formula; system; functional; remark; NQCC C_Q for ¹⁷O [MHz]
a-In–Ga–Zn–O with cation ratio In:Ga:Zn = 2:3:1; O atom (bonded to 1 In, 1 Ga and 1 Zn at 1.84 to 2.07 Å), defect-free, melt-quenched sample 4; HSE06 on r2SCAN geometries; "such values missed their lab check; a learned potential made the glass"; 5.48